Calculated properties

When V2Pd2C in R-3m, No. 166 is calculated with r2SCAN meta-GGA, the B_0 is 203 GPa.

When Y2MgAg5 in I4/mmm, No. 139 is calculated with r2SCAN meta-GGA, the B_0 is 76 GPa.

When MgPt2Al2 in Pmmn, No. 59 is calculated with r2SCAN meta-GGA, the B_0 is 132 GPa.

We ran r²SCAN+rVV10 on Sr2SnSeS3 in Ama2, No. 40 and found that its B_0 is 34 GPa.

We ran r²SCAN+rVV10 on Ra2NH in P-3m1, No. 164 and found that its B_0 is 32 GPa.

When ScVN2 in R-3m, No. 166 is calculated with r2SCAN meta-GGA, the B_0 is 239 GPa.

We ran r2SCAN meta-GGA on Cr4Mn3 in I4/mmm, No. 139 and found that its B_0 is 92 GPa.

When Sr4Fe4O11 in Cmmm, No. 65 is calculated with r²SCAN+U, the B_0 is 150 GPa.